First-principles data

the reaction Si2Cl6* → 2 SiCl3* on Ni-terminated δ-Ni2Si(100) (axes b < a < c) precovered with 22.9 Ni per nm² (lateral cell area: 1.05 nm²) was studied in rev-vdW-DF2 (remark: this method missed its lab check on clean surfaces' barriers; the path may rise further; only an estimate, as no saddle converged; further bonds break past the saddle), where its reaction barrier measured from the adsorbed reactant equals 0.20 eV and its E_TS relative to the gas-phase reactant equals -1.00 eV.